Simulation summary

When polar o-HfO2 with 6.25% of the cations replaced by Tm and 1.56% of the O sites left vacant as compensation (no applied stress, one SQS realization with cell contents Hf30Tm2O63) is calculated with HSE06 (remark: not checked against measurements), the B_VRH is 213 GPa and the polycrystalline shear modulus in the Hill approximation is 109 GPa.
We ran PBEsol ΔSCF on r2SCAN+rVV10 geometries on an N atom (in C11H24N3Zr; bonded to 2 C and Zr, and to Ga of the surface) of reacted ZrCp(NMe2)3 (turned into C11H24N3Zr (with H from the slab, on Ga and O)) on amorphous InGaZnO4 with 6.9 OH groups/nm² (adsorbed at a surface density of 0.86 × 10¹⁴ per cm²) (remark: not checked against measurements; one small patch, and a learned potential made the glass; the surface is metastable, as it has a lower form; other products may be lower) and found that its N 1s core-level shift (CLS) vs. gas-phase CpZr(NMe2)3 N bonded to 2 C and Zr, mean of 3 alike atoms is 0.80 eV.
We ran r2SCAN+rVV10 on a surface Si atom (bonded to 3 Co and 3 Si, and to C of the adsorbate; level with the adsorbate-free surface's top heavy atom; one of 2 alike) beside reacted InMe3 (split into CH3In (on Co and Si), CH3 (on Co and Si) and CH3 (on Si)) on clean CoSi2(111) surface with Si–Co–Si trilayer termination (adsorbed at a surface density of 0.91 × 10¹⁴ per cm²) (remark: other products may be lower) and found that its shortest Si–Co bond length is 2.32 angstrom, its largest bond length d(Si–Co) is 2.35 angstrom, its d_min(Si–Si) is 2.57 angstrom, its longest Si–Si bond length is 2.58 angstrom and its length of the Si-C bond to the adsorbed species is 1.90 angstrom.
We ran r2SCAN+rVV10 on a bilayer of α-In2Se3-type In2Te3 (fourfold side down) on α-In2Se3-type In2Te3 (fourfold side up) in AcBbA BaAcB stacking (stacking listed bottom to top, anions in uppercase) (remark: not checked against measurements) and found that its interlayer separation measured between the facing planes of atoms is 3.421 angstrom, its interlayer shear mode frequency in the rigid-layer approximation is 9.9 1/cm and its rigid-layer breathing mode frequency is 18.2 1/cm.
When gaseous SbEt2 (name: diethylantimony) is calculated with binary-encounter-Bethe (BEB) theory on G0W0 levels//ωB97X-D3(BJ) (remark: not checked against measurements), the total ionisation cross section σ_ion for 8 eV electrons is 0.0835 Å², the total ionisation cross section σ_ion for 10 eV electrons is 0.750 Å², the total ionisation cross section σ_ion for 12 eV electrons is 1.84 Å², the total ionisation cross section σ_ion for 15 eV electrons is 3.94 Å², the total ionisation cross section σ_ion for 20 eV electrons is 8.08 Å² and the total ionisation cross section σ_ion for 30 eV electrons is 13.6 Å².
We ran r2SCAN ΔSCF on the Sc-vacancy pair (Sc_Hf–V_O) in HZO (#7) (polar orthorhombic phase, Hf and Zr in alternate (001) planes, charge +1, on the O site with 2 Hf at 2.04 to 2.13 Å and 1 Zr at 2.17 Å, atom: Hf with 6 O at 2.00 to 2.23 Å, 2.4 Å from the defect) (remark: such values missed their lab check, which had only other elements; the frozen core may make Hf's shifts 10 to 20% too large) and found that its ΔE_B(Hf 4f) relative to the perfect crystal is 0.11 eV, its initial-state Hf 4f binding-energy shift with respect to the pristine crystal is 0.08 eV and its final-state contribution to the Hf 4f core-level shift relative to the perfect crystal is 0.03 eV.
When the etch step (*Si)(*SiF)SiF2 + H2O(g) → (*Si)SiF2(OH) + *SiHF (H2O breaking the Si-Si chain bond; once the site has reacted with 1 F2) on F-covered Si(110) with one adatom bound to each topmost Si (cell area 1.25 nm²) is calculated with r2SCAN+rVV10, the equilibrium length of the product's new Si-O bond is 1.61 angstrom and the equilibrium length of the product's new Si-H bond is 1.46 angstrom.
We ran RPBE on a single Ru adatom on Ir(111) with a quarter monolayer of O (remark: not checked against measurements; the adatom is metastable, as it's lower once it enters or rearranges the surface; it may sink or react before it hops; the added element's arrangement is assumed) and found that its E_a for hopping along the fast-diffusion direction is 1.548 eV.